Calculated properties

[TASK] Na₂Li₂TiS₂O₂ (C2/m): orientationally averaged effective hole mass (harmonic average) = 0.591 m_0
[hybrid DFT (HSE06)] Bi₂Ga₂Se₃Te₃ (R3m), in the unit cell of Bi₂Sb₂Se₃Te₃: calculated min. direct gap = 0.687 eV
[DFT (LDA)] MnFeS₂ (P4̄m2): calculated bandgap = 0.0 eV
[DFT (PBEsol)] Sc2TeN (P4/mmm): lowest Γ-point phonon frequency excluding acoustic modes (imaginary reported as negative) = -240.7 1/cm
[DFT (PBEsol)] Cu₄Zn₂SiGeSe₄Te₄ (Amm2): E_f = -0.2 eV atom⁻¹
[GW (G0W0 from PBEsol)] nickel titanium (P4/nmm): electronic density of states near the Fermi level (within about 0.2 eV) = 1.329 states/eV per atom, average Fermi velocity = 2.077 10⁵ m/s
[GW (G0W0 from r²SCAN)] Li2Ba2BiSb (Imma), -2% biaxial strain in the (001) plane: calculated min. direct gap = 0.680 eV
[SevenNet-l3i5 (machine-learned potential)] Fe₅PtPd₃Ni (P4mm): lowest Γ-point phonon frequency excluding acoustic modes (imaginary reported as negative) = 41.32 1/cm
[DFT (r2SCAN)] NbSnS₂Se₂ (P3̄m1), +1% (0001) biaxial strain: calculated bandgap = 0.0 eV
[OFR2] Te₂O₃F₂ (P1̄), +3.6% [100] uniaxial strain: median of the optical transition energies = 6.721 eV
[HSE12s] Ti₄Ge₃O (Cmmm): cell volume per atom = 15 A^3/atom
[SevenNet-l3i5 (machine-learned potential)] Ba₂Zn₂GeSn (P6̄m2): shear modulus (VRH average) = 16.06 GPa, VRH Young's modulus = 41.91 GPa, elastic modulus C11 = 68.92 GPa, elastic modulus C12 = 30.19 GPa, elastic modulus C13 = 24.58 GPa, elastic modulus C33 = 39.99 GPa
[rVV10] C₆Cl₂N₂S₄ (P2₁/c), at 2 GPa: lowest Γ-point phonon frequency excluding acoustic modes (imaginary reported as negative) = 34.27 1/cm
[DFT (r2SCAN)] Y₃Co₂Sn₄ (P6̄): electronic density of states near the Fermi level (within about 0.2 eV) = 0.292 states/eV per atom
[PBEsol+DMFT] IrCo₃Ni₂ (Amm2): calculated bandgap = 0.0 eV
[DFT (PBEsol)] RhPt₇ (Fm3̄m): cell volume per atom = 15 A^3/atom
[DFT (LDA)] Sn₂Ge₂SeTe₃ (Pm), +1.6% [010] uniaxial strain: calculated bandgap = 0.3 eV
[LAK] RuIrCo (P3m1), at 12 GPa: net spin moment = 0.7 μB/atom
[MACE-MPA-0 (machine-learned potential)] Hf4MoCN4 (I4mm): K0 = 294 GPa
[optPBE-vdW] Sc3Tl (Pm-3m): K0 = 61 GPa
[PET-OMat-S (machine-learned potential)] NpIr₂Si₂ (P4/nmm), uniaxial ε_[001] = +2.25%, ε⊥ = 0 (remark: not the ground state; without LO-TO splitting): highest phonon wavenumber at q = 0 (without LO–TO splitting) = 407 1/cm
[PET-OMat-S (machine-learned potential)] Ta2W4Mo (R-3m) (remark: without LO-TO splitting): highest phonon wavenumber at q = 0 (without LO–TO splitting) = 227 1/cm
[r²SCAN+D4] carbon diselenide (P4₂/mnm): E_f = 0.7 eV atom⁻¹
[DFT (PBEsol)] SnGe₃O₈ (C2/m): conduction-band effective mass = 0.21 m_0